DFT results

[DFT-HSE06] F at an O vacancy near the interface of SiO2 with relaxed Si0.5Ge0.5(001), z = 0.0 Å into amorphous SiO2, with z = 0 at interface 1 (remark: one site in one model; shallow levels aren't counted; its depth differs with its charge): q(E_F = E_VBM), Si0.5Ge0.5 = 1 e, thermodynamically stable charge state at E_F = E_CBM in Si0.5Ge0.5 = -1 e